CaPt<sub>3</sub>Si (I4mm), neutral oxygen interstitial defect, 25-atom host supercell by r2SCAN → largest displacement magnitude among host-lattice atoms 0.274 Å